borophosphosilicate glass with a 3:2:14 molar ratio of boron to phosphorus to silicon (model composition Si₂₈B₆P₄O₇₅), reaction P-O + NH3 → P-NH2 + H-O of one molecule with one P-O bond, at one 1.57 Å bond picked as typical, with the attacked P bonded to 4 O, and the leaving O to 1 P and 1 Si at an angle of 138° to the bond, before the molecule comes / r2SCAN+rVV10 (remark: the glass is a bond-switching model) / Bader charge of the attacked P: 3.76 e / Bader charge of the leaving O: -1.60 e
phosphosilicate glass (PSG) with P:Si = 1:8 (Si₃₂P₄O₇₄ model), reaction P=O + H2O → P(OH)-OH of one molecule with one P=O bond, at one 1.45 Å bond picked for a low transition state and for a low product, with the attacked P bonded to 4 O, and the double bond's O to 1 P, before the molecule comes / r2SCAN+rVV10 (remark: the glass is a bond-switching model) / Bader charge of the attacked P: 3.76 e / Bader charge of the double bond's O: -1.44 e